Computed values

crystal	system	method	remark	binding energy (positive means attraction) for EF = Ev + Eg/2 [eV]	binding energy (positive means attraction) for n-type limit, EF = Ec [eV]
wurtzite GaN	Ca-F pair (Ca_{Ga}–Fᵢ)	HSE	Ca_Ga–F_i can rearrange into a lower defect; F_i can rearrange into a lower defect	0.26	0.26